LiGaSn2As4 in I-4 (at 3 GPa) was studied in PBE, where its directionally averaged hole effective mass (harmonic mean) equals 0.119 m₀.

Mg2TiGeO6 in R3, No. 146 was studied in PBEsol+U, where its directionally averaged hole effective mass (harmonic mean) equals 1.652 m₀.

Mg2SSe in R-3m, No. 166 was studied in PBE, where its directionally averaged hole effective mass (harmonic mean) equals 0.411 m₀.

cubic perovskite potassium calcium fluoride was studied in RPBE (remark: doubtful), where its directionally averaged hole effective mass (harmonic mean) equals 4.243 m₀.

CdInGaO4 in Imma, No. 74 (-2.25% biaxial strain in the (100) plane) was studied in LDA, where its directionally averaged hole effective mass (harmonic mean) equals 1.233 m₀.

Within GFN1-xTB (tight binding), B5P3As2 in R3m, No. 160 (+1% biaxial strain in the (0001) plane) is found to have a directionally averaged hole effective mass (harmonic mean) of 0.232 m₀, an E_strain of 3.134 meV atom⁻¹ and an average in-plane stress (tensile positive) of 3.942 GPa.

Within r2SCAN, BaSrHfZrO6 in F-43m, No. 216 (remark: doubtful) is found to have a directionally averaged hole effective mass (harmonic mean) of 1.294 m₀.

Within LDA, mercurous bromide in I4/mmm, No. 139 is found to have a directionally averaged hole effective mass (harmonic mean) of 0.641 m₀.

HfSi2O6 in C2, No. 5 was studied in PBE (remark: doubtful), where its directionally averaged hole effective mass (harmonic mean) equals 3.889 m₀.

Within PBE, Sc3InN4 in R-3m, No. 166 (-0.8% biaxial strain in the (0001) plane) is found to have a directionally averaged hole effective mass (harmonic mean) of 0.402 m₀, an E_strain of 2.279 meV atom⁻¹ and an average in-plane stress (tensile positive) of -3.653 GPa.

A 2D form of Sn6MgZnO8 (+4% biaxial strain in its plane) was studied in PBEsol (remark: doubtful), where its directionally averaged hole effective mass (harmonic mean) equals 4.548 m₀.

A sheet of In4Se3S was studied in PBE (remark: doubtful), where its directionally averaged hole effective mass (harmonic mean) equals 2.851 m₀.

Within PBE, germanium nitride in Fd-3m, No. 227 (on the lattice of Si3N4) is found to have a directionally averaged hole effective mass (harmonic mean) of 0.888 m₀.

Within r2SCAN, SrSe2 in I4/mmm, No. 139 is found to have a directionally averaged hole effective mass (harmonic mean) of 0.724 m₀.

W4S5Se3 in Pm, No. 6 (+3% biaxial strain in the (001) plane, other dimensions held) was studied in r²SCAN+D3(BJ), where its directionally averaged hole effective mass (harmonic mean) equals 0.648 m₀, its E_strain equals 28.23 meV atom⁻¹ and its average in-plane stress (tensile positive) equals 7.610 GPa.

Within GLLB-SC, cubic antiperovskite Ca3NP is found to have a directionally averaged hole effective mass (harmonic mean) of 0.362 m₀.

Ba2ZrSnO6 in Fm-3m, No. 225 was studied in PBE, where its directionally averaged hole effective mass (harmonic mean) equals 1.167 m₀.

K2SnAs2 in Ibam, No. 72 was studied in r2SCAN, where its directionally averaged hole effective mass (harmonic mean) equals 1.388 m₀.

zirconium titanate in Cmmm, No. 65 (+2% biaxial strain in the (001) plane) was studied in r2SCAN, where its directionally averaged hole effective mass (harmonic mean) equals 2.559 m₀.

Ge5SiN8 in I-4, No. 82 (-1.2% biaxial strain in the (001) plane) was studied in PBEsol (remark: doubtful), where its directionally averaged hole effective mass (harmonic mean) equals 1.415 m₀.

Ag2CO3 in C2/c was studied in PBE (remark: doubtful), where its directionally averaged hole effective mass (harmonic mean) equals 2.801 m₀.

Within r²SCAN+rVV10, Ga2Al2GeO8 in C2/m, No. 12 is found to have a directionally averaged hole effective mass (harmonic mean) of 2.911 m₀.

CaSrTi2O6 in P4mm was studied in PBE (remark: doubtful), where its directionally averaged hole effective mass (harmonic mean) equals 1.481 m₀.

ZnSiN2 in R3m was studied in WC, where its directionally averaged hole effective mass (harmonic mean) equals 0.573 m₀.

Within PBE+D3(BJ), B1 potassium fluoride (-2% uniaxial strain along [001]) (remark: doubtful) is found to have a directionally averaged hole effective mass (harmonic mean) of 2.647 m₀.

Cd2SnGeO6 in R3 (+0.8% biaxial strain in the (0001) plane) was studied in LDA (remark: doubtful), where its directionally averaged hole effective mass (harmonic mean) equals 2.491 m₀.

Within rev-vdW-DF2, tellurium diiodide in P4_2/mnm, No. 136 is found to have a directionally averaged hole effective mass (harmonic mean) of 0.471 m₀.

Ge5SnN8 in Pm was studied in rev-vdW-DF2 (remark: doubtful), where its directionally averaged hole effective mass (harmonic mean) equals 4.059 m₀.

Within rev-vdW-DF2, β-tetraphosphorus pentasulfide (+3.6% shear strain between [100] and [010]) (remark: doubtful) is found to have a directionally averaged hole effective mass (harmonic mean) of 1.760 m₀.

Within LDA, B2 thallium(I) bromide is found to have a directionally averaged hole effective mass (harmonic mean) of 0.252 m₀. As measured, it has a hole mass of 0.7 m_e (cubic, polaron).

CuScCl2Br2 in Cm, No. 8 was studied in LDA (remark: doubtful), where its directionally averaged hole effective mass (harmonic mean) equals 1.698 m₀.

Within GLLB-SC, BeCd3S2Se2 in P3m1, No. 156 is found to have a directionally averaged hole effective mass (harmonic mean) of 0.443 m₀.